When the (100) surface of La32SbN31 (space group Pm-3m) is calculated with r2SCAN, the specific surface energy is 0.48 J/m2.